At the vdW-DF-C09 level, Y substituting for La in LaMn2Li3 (P6/mmm) (1 in 6) (remark: doubtful: it includes the strain energy of another functional's geometry) shows an energy of substitution of 0.01 eV.

At the PBE+D3(BJ) level, Br substituting for S in Ga4TeSe2S (P3m1) (1 in 4) shows an a of 3.850 Å, a cell length c of 15.91 Å, an average of the 3 shortest interatomic distances from the doping site of 2.721 Å and a volumetric strain based on volume per atom of 1.520 %.

At the PBE level, a neutral Ga vacancy (site 3 of 3) in InGaPSb (P3m1) (36-atom cell) shows a mean outward relaxation of the nearest neighbours around the defect of 0.090 Å and a maximum host-atom displacement of 0.405 Å.

At the r²SCAN+rVV10 level, a neutral F interstitial defect in CdI2-type nickel dioxide (27-atom cell, Ni-rich) shows a ΔE_f of 2.20 eV.

At the PBEsol level, the (0001) surface of WPb2 (P6222) (5.0 Å film) shows a surface energy per unit area of 0.56 J m⁻².

At the LDA level, a 2D sheet of tungsten dioxydibromide (WO₂Br₂) (Pmma) (2 layers) shows a CBM depth below vacuum of 6.41 eV.

According to PET-MAD-S 1.6+D3(BJ) (machine-learned potential), Nb substituting for Hf in HfSnS4 (P2/m) (under +1.5% of biaxial strain in the (100) plane ({0001} on the underlying hexagonal axes), 1 in 4) has an energy of substitution of 1.91 eV.

At the r²SCAN level, the (11-20) surface of LiMoC2 (R-3m) (9.2 Å film) shows a nearest-neighbor distance averaged over all atoms of 1.993 Å, a slab thickness d between the centres of the outermost atoms of 7.896 Å and a minimum atomic pair distance r_min of 1.877 Å.

At the HSEsol level, the (0001) surface of geikielite (MgTiO3) (R-3) (18.7 Å film) shows an IP of 5.19 eV.

At the LDA level, ZrBa₂Si₂O₈ (P4bm) shows a density of 4.789 g/cm^3, a nearest-neighbor distance averaged over all atoms of 1.816 Å, an a of 8.708 Å, a cell length c of 5.031 Å and an average distance from Zr to its 5 nearest neighbors of 2.011 Å.

According to PBEsol, the (010) face of In₄P₂AsSb (Cm) (8.6 Å film) has a surface energy per unit area of 0.51 J m⁻².

At the PBEsol level, the (112̄0) face of AlScN₂ (P3m1) (6.7 Å film) shows a surface energy per unit area of 1.59 J m⁻².